Computed values

[r²SCAN with semicore states] amorphous In2O3, O atom (bonded to 3 In at 2.09 to 2.22 Å), quenched sample no. 1, free of defects (remark: such values missed their lab check; a learned potential made the glass): ¹⁷O quadrupolar coupling constant C_Q = -2.98 MHz
[r²SCAN+rVV10] a shorted capacitor of polar (Pca21) Hf0.5Zr0.5O2 (001) between Ti-ended TiN(111) electrodes, 8 cation planes thick, ordered alloy, rock-salt TiN strained to fit the film, abrupt single-domain model, polarization counted from cubic fluorite, with 1/2 O removed for each outermost cation at its top interface, at the bottom electrode (remark: this method missed its lab check; includes any change in the interface's bonding): switching-induced shift of the electron injection barrier (P away from minus toward the electrode) = 0.34 eV, Φn(P away from electrode) − Φn(P toward electrode), scaled to a thick film = 0.38 eV, λ_eff of the electrode/film interface = 0.031 Å
[DFT (r2SCAN)] TiSi2 (space group Fddd), Mg_Ti, cell axes in order of increasing length a, b, c (remark: not checked against measurements): E_f − E_f,min for Mg sites, Ti-rich limit bounded by zero native defect formation energy = 2.24 eV, E_f − E_f,min for Mg sites, Si-rich limit bounded by zero native defect formation energy = 0.00 eV, formation energy relative to the most stable Mg site, at the midpoint of the chemical potential range = 0.00 eV
[RPBE//rev-vdW-DF2] NiCp2 adsorbed on Ni/Si-terminated NiSi(111) precovered with 1.3 (Cp) per nm², lateral cell area: 1.54 nm² (remark: the same calculation in rev-vdW-DF2 missed its lab check on clean surfaces): adsorption energy E_ads (negative = bound) = -0.31 eV, shift in adsorption energy vs. the clean surface (positive if weaker) = 0.36 eV